Computed values

[DFT-PBEsol] Sr2PdSe in R-3m: average electron effective mass = 0.16 m_e